Calculations on Ti2VGe6 (C222) with GGA-PBEsol yield a Θ_D (elastic) of 512.7 K.
Calculations on a neutral Ge vacancy in Ca2Ir2GeSi (P4mm) (24-atom cell) with GGA-PBEsol yield a density of states within about 0.4 eV of the Fermi energy of 0.517 states/eV per atom.
Calculations on Mo4Se5Te3 (Cm, #8) with r²SCAN+D3(BJ)-ATM yield a ΔH_f of -0.57 eV/atom.
With GGA-PBEsol, we obtain for Sr2Sc2O5 (C2/m, #12) a bulk modulus of 86 GPa.
Calculations on a neutral phosphorus vacancy in Cr6AlP (Pm-3, #200) (32-atom supercell, referenced to the pure elements) with r²SCAN yield a formation energy E_f of 4.64 eV.
Calculations on the Mg6PtGa2 (10-10) surface (P-62m, #189) (6.7 Å thick) with GGA-PBEsol yield a workfunction of 4.08 eV.
Calculations on Ca3LaRh4Sn8 (Cm, #8) with GGA-PBEsol yield a ΔH_f of -0.73 eV/atom.
With r²SCAN+SOC, we obtain for MoPtPd (Imm2, #44) (remark: doubtful: it includes the strain energy of another functional's geometry) a ΔH_f of -0.25 eV/atom.